- AlBGaP3 (Imm2), on the lattice of GaAlBAs3: revM06 calculated Eg 3.12 eV
- HfNb2P4W (Pmm2): PBEsol compression modulus 201 GPa
- SSn6Te5 (P-3m1), at 2 GPa: PET-OMat-S (machine-learned potential) frequency of the lowest Γ-point optical mode (negative values denote imaginary frequencies) 18.19 cm⁻¹
- MnNb (Pm-3m): vdW-DF E_form -0.14 eV atom⁻¹
- S2Se4Sn2Ti (P-3m1): CAM-B3LYP calculated Eg 3.17 eV
- AlBN2 (Pmn2_1), -0.5% biaxial strain in the (001) plane: r2SCAN calculated Eg 4.92 eV
- AuNi (Pm-3m): vdW-DF3-opt2 (remark: without LO-TO splitting) highest optical phonon frequency at Γ 204 cm⁻¹
- Al5In2Sb7 (R3m): MACE-MPA-0 (machine-learned potential) E_form -0.14 eV atom⁻¹